## InAuZn2O4 [P-6m2]
r²SCAN results
density: 7.95 g/cm³
energy above competing phases: 11 meV/atom
cohesive energy: 3.92 eV/atom

## VNbTi2 [Imm2]
r²SCAN results
density: 5.89 g/cm³
energy above competing phases: 52 meV/atom
cohesive energy: 5.09 eV/atom
states at Fermi level: 1.17 per eV per atom

## Gd2RuO5 [P21/c]
r2SCAN+rVV10 results
density: 8.64 g/cm³
energy above competing phases: 53 meV/atom
cohesive energy: 6.51 eV/atom
states at Fermi level: 0.11 per eV per atom

## Ir2Ba2S5 [R-3m]
r²SCAN results
density: 6.92 g/cm³
energy above competing phases: 364 meV/atom
cohesive energy: 4.68 eV/atom
states at Fermi level: 0.28 per eV per atom